First-principles data

hybrid DFT (HSE06) run on tetragonal Al4 Ge1 Pt3 Sr2 [No. 115], Zn replacing Ge (ZnGe), 1-in-4 replacement finished: DOS within ~0.4 eV of EF = 0.405 states/eV per atom
hybrid DFT (HSE06) run on B2 IrAl [No. 221], Li replacing Al (LiAl), 1-in-16 replacement finished: DOS within ~0.4 eV of EF = 0.079 states/eV per atom
AM05 run on trigonal C1 Ga6 Ti10 [No. 162], Ta replacing Ti (TaTi) (site 1 of 3), 10% Ta doping finished: DOS within ~0.4 eV of EF = 0.856 states/eV per atom
r2SCAN+SOC run on PtAg5 [P-6m2], Au substituting for Ag (site 2 of 3), 1 in 20 (remark: doubtful) finished: DOS within ~0.4 eV of EF = 0.340 states/eV per atom
HSE12s run on triclinic Al1 In2 Sb3 [No. 1], Mg replacing Al (MgAl), 1-in-6 replacement finished: DOS within ~0.4 eV of EF = 0.340 states/eV per atom
AM05 run on tetragonal Ge3 Nb2 Si1 Ta4 Zr2 [No. 107] finished: DOS within ~0.4 eV of EF = 0.463 states/eV per atom
r2SCAN+SOC run on trigonal Hf4 N6 Ti1 Zr1 [No. 143] finished: DOS within ~0.4 eV of EF = 0.268 states/eV per atom
DFT (PBEsol) run on W2P3 [C2/m], S substituting for P (site 1 of 3), 1 in 18 finished: DOS within ~0.4 eV of EF = 0.363 states/eV per atom
DFT (PBEsol) run on tetragonal Ba5 Ca1 Mg4 [No. 123], In replacing Mg (InMg) (site 2 of 2), 1-in-16 replacement finished: DOS within ~0.4 eV of EF = 1.065 states/eV per atom
DFT (LDA) run on cubic Mo1 N16 Sc15 [No. 229] finished: DOS within ~0.4 eV of EF = 0.197 states/eV per atom
DFT (PBEsol) run on tetragonal As1 B1 Ba1 Ir2 [No. 107] finished: DOS within ~0.4 eV of EF = 0.325 states/eV per atom
BEEF-vdW run on trigonal Hf3 N2 Zr1 [No. 164] finished: DOS within ~0.4 eV of EF = 0.666 states/eV per atom